DFT results

InGa2AlSb4 in I-42m by sX-LDA (remark: doubtful) → average electron effective mass 0.05 m0
BeZn$_4$SSe$_4$ in R3m, rhombohedral by r2SCAN → average electron effective mass 0.17 m0
GdOH in P4/nmm, tetragonal by PBEsol+SOC → average electron effective mass 0.37 m0
FrTl2NbSe4 in I-42m by r2SCAN (remark: doubtful) → average electron effective mass 1.12 m0
Co$_4$P$_4$Se$_3$S in R3, rhombohedral by HLE16 (remark: doubtful) → average electron effective mass 4.50 m0
KAgAcScSe4 in P2/m by HSE06 → average electron effective mass 0.52 m0
potassium rubidium sodium selenide KRbNa$_2$Se$_2$ in P4mm, tetragonal by TASK → average electron effective mass 0.35 m0
RaBi2O6 in P-31m by TASK → average electron effective mass 0.55 m0
CdO<sub>2</sub>Sr in R-3m by PBEsol → average electron effective mass 0.26 m0
BaMgSO in Cmcm, orthorhombic by PBEsol → average electron effective mass 0.49 m0
BeCd$_3$Se$_2$Te$_2$ in Cmm2, orthorhombic by TASK → average electron effective mass 0.18 m0
potassium tin zinc telluride K$_2$SnZn$_2$Te$_4$ in C2/m, monoclinic by LDA (remark: doubtful) → average electron effective mass 0.44 m0
K$_2$HOCl in P2$_1$/m, monoclinic by r2SCAN → average electron effective mass 0.47 m0
cesium rubidium bromide CsRb$_3$Br$_8$ in Cm, monoclinic by r2SCAN+SOC (remark: doubtful) → average electron effective mass 0.99 m0
indium gallium aluminum antimonide InGaAlSb$_3$ in Cm, monoclinic by r2SCAN → average electron effective mass 0.04 m0
Pb2Zn3STe4 in R3m by PBEsol (remark: doubtful: the gap is so narrow that the bands may be inverted) → average electron effective mass 0.58 m0
Ir$_4$Bi$_4$SeS$_3$ in R3, rhombohedral by PBEsol → average electron effective mass 0.39 m0
yttrium silver sulfide YAgS$_2$ in P3m1, trigonal by TASK → average electron effective mass 0.97 m0
lanthanum yttrium selenide LaYSe$_3$ in Pnma, orthorhombic by PBEsol (remark: doubtful: two programs disagree under PBEsol) → average electron effective mass 1.06 m0
potassium rubidium telluride KRbTe in F$\bar{4}$3m, cubic by r2SCAN → average electron effective mass 0.32 m0
Sn2F3Cl in Cmcm by SOGGA → average electron effective mass 0.57 m0
scandium indium aluminum nitride ScInAl$_2$N$_4$ in C2/m, monoclinic by r2SCAN → average electron effective mass 0.61 m0
Ba$_2$Ac$_2$O$_4$IBr in Amm2, orthorhombic by r2SCAN → average electron effective mass 0.42 m0
barium antimonate (BaSb$_2$O$_6$) in C2/m, monoclinic by r2SCAN+D3(BJ) → average electron effective mass 0.45 m0
Ca$_2$La$_2$O$_2$S$_3$ in C2/m, monoclinic by LDA (remark: doubtful) → average electron effective mass 1.03 m0
Mg4ZnO5 in C2/m by SG4 → average electron effective mass 0.32 m0
RaSrBr4 in R-3m by LDA → average electron effective mass 0.29 m0
LiAlC$_2$O$_6$ in R$\bar{3}$, rhombohedral by r2SCAN-L → average electron effective mass 1.20 m0
potassium strontium rhodium hydride KSrRhH$_6$ in F$\bar{4}$3m, cubic by HLE16 → average electron effective mass 0.75 m0
Tl$_2$SBr$_2$Cl$_4$ in I4/mmm, tetragonal by LDA → average electron effective mass 0.37 m0
ZrSn2S3Se3 in P3m1 by EV93 → average electron effective mass 0.54 m0
barium cadmium hydride Ba$_2$CdH$_6$ in Fm$\bar{3}$m, cubic by PBEsol → average electron effective mass 0.37 m0